DFT results

a-Si<sub>3</sub>N<sub>4</sub> with 4.3 NH<sub>2</sub>/nm² and 4.3 NH/nm², surface Si atom (bonded to 4 N; 3.6 Å below the adsorbate-free surface's top heavy atom) beside reacted MeSO3H (split into CH3O3S (on Si) and H (on N)), coverage 0.86 per nm²
functional: r²SCAN+rVV10
remark: one small patch, and a learned potential made the glass; the surface is metastable, as it has a lower form; other products may be lower
minimum bond distance r<sub>min</sub>(Si–N): 1.73 angstrom
max. Si-N bond distance: 1.78 angstrom